Q: What does r2SCAN give for CdHgZn2Se4 [Pm]?
A: The me* is 0.08 m₀.